Within r²SCAN+rVV10, RaLuCuSe3 (No. 63) is found to have a cell volume per atom of 25.6 Å^3/atom.
CsLiUCl6 (P312) was studied in r²SCAN+U, where its cell volume per atom equals 34.8 Å^3/atom.